formula	space group	functional	workfunction [eV]
AlAu (1 0 0)	P2<sub>1</sub>3, no. 198	r2SCAN	4.48